DFT results

| crystal | symmetry | expt. | theory | shear modulus [GPa] | Young's modulus [GPa] |
|---|---|---|---|---|---|
| Ti2TaC2As2 | P-3m1, trigonal | - | r2SCAN | 88 | 228 |
| SrPrInS4 | Pnma | - | r2SCAN+rVV10 | 27 | 72 |
| CaAl2ThO6 | P21/m | - | r2SCAN | 121 | 301 |
| Sc2ZrTlP2Se2 | R-3m, rhombohedral | - | r2SCAN | 46 | 114 |
| Mg4In4SiTe12 | P3, trigonal | - | r2SCAN+rVV10 | 13 | 34 |
| Pt3GaSi5 | P-1, triclinic | - | r2SCAN | 39 | 107 |
| Er3Ru2GaGe2 | Cmcm, orthorhombic | - | r2SCAN | 55 | 142 |
| velikite (Cu2HgSnS4) | - | - | r2SCAN+rVV10 | 23 | 64 |
| BaSiO3 | P212121 | - | r2SCAN+rVV10 | 32 | 82 |
| CaSnN2 | Pna2_1, orthorhombic | - | r2SCAN+rVV10 | 34 | 93 |
| tetragonal WB | - | WB (β, orthorhombic Bf CrB-type, Cmcm): Young's modulus = 608 GPa | r2SCAN | 221 | 550 |
| CsLaRu4As4 | P4/mmm, tetragonal | - | PBEsol | 41 | 103 |
| Sr12GeAs3N4 | Pm | - | r2SCAN | 28 | 70 |
| MgIr2O6 | P4_2/mnm, tetragonal | - | r2SCAN | 99 | 259 |
| LiVO2(OH)2 | P21 | - | r2SCAN | 8 | 21 |
| Zr3Fe5Al | C2/m, monoclinic | - | r2SCAN | 79 | 196 |